tetragonal RhV7(100) slab (I4/mmm), 10.4 Å thick film by PBEsol => DOS within ~0.2 eV of EF 0.988 states/eV per atom
tetragonal AlGaPt2Sr(100) slab (I-4m2), 4.2 Å thick film by TM (remark: doubtful) => DOS within ~0.2 eV of EF 0.652 states/eV per atom